Computed values

NaZn2InCl6 (space group C2/c) was studied in r2SCAN+rVV10, where its E_form equals -1.4 eV/atom.